- La4CoSb (space group P21/m): DFT-r2SCAN magnitude of the Sb quadrupole coupling constant 83.0 MHz, maximum antimony nuclear quadrupole resonance (NQR) frequency 24.9 MHz
- CoOs(NH3)6(SCN)6 (space group P-1): r2SCAN+rVV10 magnitude of the Os quadrupole coupling constant 543 MHz, maximum osmium nuclear quadrupole resonance (NQR) frequency 293 MHz
- K2Ir(NH3)Cl5 (space group Pnma): DFT-r2SCAN magnitude of the Ir quadrupole coupling constant 252 MHz, maximum iridium nuclear quadrupole resonance (NQR) frequency 126 MHz
- Ca3CoIrO6 (space group C2/c): r2SCAN+U magnitude of the Ir quadrupole coupling constant 577 MHz, maximum iridium nuclear quadrupole resonance (NQR) frequency 309 MHz
- K2IrCl5·H2O (space group Pnma): DFT-r2SCAN magnitude of the Ir quadrupole coupling constant 56.0 MHz, maximum iridium nuclear quadrupole resonance (NQR) frequency 31.8 MHz
- PdIrTe4 (space group P2/m): r2SCAN+rVV10 magnitude of the Ir quadrupole coupling constant 188 MHz, maximum iridium nuclear quadrupole resonance (NQR) frequency 94.7 MHz
- Y2RhIrB2N2 (space group P-4m2): DFT-r2SCAN magnitude of the Ir quadrupole coupling constant 817 MHz, maximum iridium nuclear quadrupole resonance (NQR) frequency 408 MHz, boron electric field gradient (V_zz) -1.04 ×10²¹ V/m², magnitude of the B quadrupole coupling constant 1.02 MHz, maximum boron nuclear quadrupole resonance (NQR) frequency 0.515 MHz
- LaIrPt (space group P-6m2): DFT-r2SCAN magnitude of the Ir quadrupole coupling constant 175 MHz, maximum iridium nuclear quadrupole resonance (NQR) frequency 87.3 MHz, platinum electric field gradient (V_zz) 11.0 ×10²¹ V/m², Pt-site field-gradient asymmetry parameter 0.00
- TaAuAl2 (space group P4/mmm): DFT-r2SCAN magnitude of the Au quadrupole coupling constant 386 MHz, maximum gold nuclear quadrupole resonance (NQR) frequency 193 MHz
- CaMg4Au (space group Pmma): DFT-r2SCAN magnitude of the Au quadrupole coupling constant 66.3 MHz, maximum gold nuclear quadrupole resonance (NQR) frequency 35.1 MHz
- SrIrIn2 (space group Cmcm): DFT-r2SCAN magnitude of the Ir quadrupole coupling constant 273 MHz, maximum iridium nuclear quadrupole resonance (NQR) frequency 140 MHz
- NiPt2Au (space group P4mm): DFT-r2SCAN magnitude of the Au quadrupole coupling constant 13.4 MHz, maximum gold nuclear quadrupole resonance (NQR) frequency 6.72 MHz
- Zr2NiIr (space group Amm2): DFT-r2SCAN magnitude of the Ir quadrupole coupling constant 468 MHz, maximum iridium nuclear quadrupole resonance (NQR) frequency 237 MHz
- Cs2HgPdF6 (space group I4/mmm): DFT-r2SCAN magnitude of the Hg quadrupole coupling constant 362 MHz, maximum mercury nuclear quadrupole resonance (NQR) frequency 181 MHz
- VPd6Au (space group P4/mmm): DFT-r2SCAN magnitude of the Au quadrupole coupling constant 51.6 MHz, maximum gold nuclear quadrupole resonance (NQR) frequency 25.8 MHz
- TaAuAl (space group I4mm): DFT-r2SCAN magnitude of the Au quadrupole coupling constant 88.9 MHz, maximum gold nuclear quadrupole resonance (NQR) frequency 44.4 MHz
- Ca2Pt4AuGe3 (space group P-4m2): DFT-r2SCAN magnitude of the Au quadrupole coupling constant 54.1 MHz, maximum gold nuclear quadrupole resonance (NQR) frequency 27.1 MHz
- RbHg2InBr8 (space group P-1): r2SCAN+rVV10 magnitude of the Hg quadrupole coupling constant 303 MHz, maximum mercury nuclear quadrupole resonance (NQR) frequency 157 MHz
- BaAuZn2 (space group R3m): DFT-r2SCAN magnitude of the Au quadrupole coupling constant 431 MHz, maximum gold nuclear quadrupole resonance (NQR) frequency 216 MHz
- HfMnPt2 (space group P4/mmm): DFT-r2SCAN magnitude of the Mn quadrupole coupling constant 0.373 MHz, maximum manganese nuclear quadrupole resonance (NQR) frequency 0.112 MHz, platinum electric field gradient (V_zz) -9.15 ×10²¹ V/m², Pt-site field-gradient asymmetry parameter 0.47
- Pd4AuHgAs (space group P4/mmm): DFT-r2SCAN magnitude of the Hg quadrupole coupling constant 19.3 MHz, maximum mercury nuclear quadrupole resonance (NQR) frequency 9.63 MHz
- Rb3NaIr2O9 (space group P63/mmc): DFT-r2SCAN magnitude of the Ir quadrupole coupling constant 91.9 MHz, maximum iridium nuclear quadrupole resonance (NQR) frequency 46.0 MHz
- CsLaHgCl6 (space group P-31c): r2SCAN+rVV10 magnitude of the La quadrupole coupling constant 0.776 MHz, maximum lanthanum nuclear quadrupole resonance (NQR) frequency 0.166 MHz, mercury electric field gradient (V_zz) -2.46 ×10²¹ V/m², Hg-site field-gradient asymmetry parameter 0.00, magnitude of the Hg quadrupole coupling constant 23.1 MHz, maximum mercury nuclear quadrupole resonance (NQR) frequency 11.5 MHz
- NaAuNpSe3 (space group Cmcm): r2SCAN+rVV10 magnitude of the Au quadrupole coupling constant 137 MHz, maximum gold nuclear quadrupole resonance (NQR) frequency 69.6 MHz
- CsHgCl2 (space group I4/mmm): r2SCAN+rVV10 magnitude of the Hg quadrupole coupling constant 79.6 MHz, maximum mercury nuclear quadrupole resonance (NQR) frequency 39.8 MHz
- Ca2HfPt4Ga3 (space group P-4m2): DFT-r2SCAN magnitude of the Hf quadrupole coupling constant 543 MHz, maximum hafnium nuclear quadrupole resonance (NQR) frequency 116 MHz
- MgIrO4 (space group Pnc2): DFT-r2SCAN magnitude of the Ir quadrupole coupling constant 638 MHz, maximum iridium nuclear quadrupole resonance (NQR) frequency 319 MHz
- La2Ni3AuSn4 (space group P-4m2): DFT-r2SCAN magnitude of the Au quadrupole coupling constant 84.1 MHz, maximum gold nuclear quadrupole resonance (NQR) frequency 42.1 MHz
- ZrAuB (space group Cmcm): DFT-r2SCAN magnitude of the Au quadrupole coupling constant 119 MHz, maximum gold nuclear quadrupole resonance (NQR) frequency 60.3 MHz, B-site field-gradient asymmetry parameter 0.15
- V2Ni9Pt (space group P4/mmm): DFT-r2SCAN magnitude of the V quadrupole coupling constant 0.095 MHz, platinum electric field gradient (V_zz) -3.77 ×10²¹ V/m², Pt-site field-gradient asymmetry parameter 0.00
- La2Au3Zn6 (space group P-62m): DFT-r2SCAN magnitude of the Au quadrupole coupling constant 388 MHz, maximum gold nuclear quadrupole resonance (NQR) frequency 194 MHz
- La3IrAl3Si2 (space group P-62m): DFT-r2SCAN magnitude of the Ir quadrupole coupling constant 18.0 MHz, maximum iridium nuclear quadrupole resonance (NQR) frequency 9.02 MHz